Calculated properties

MnGaGe (P4/nmm), -0.8% uniaxial strain along [100] by HSE06 => calculated band gap E_g 0.0 eV